BeHgZnTe3 (Imm2) by PET-OMat-S+D3(BJ) (machine-learned potential) → lowest optical phonon at the zone centre (negative if imaginary) 26.82 cm⁻¹
RuCo2CuAl4 (I4/mmm), (100) surface, 7.9 Å film by DFT-r2SCAN → net moment 0.19 μB per atom
RuCo5Ni4 (Pm) by DFT-HSE06 → density of states within about 0.4 eV of the Fermi level 0.310 states/eV per atom, spin polarisation near the Fermi level -30.59 %, largest spin moment on one atom 2.181 μB
Mg5Zn2In (Fmmm), neutral O interstitial defect, 32-atom simulation cell by HISS → density of states within about 0.4 eV of the Fermi level 0.308 states/eV per atom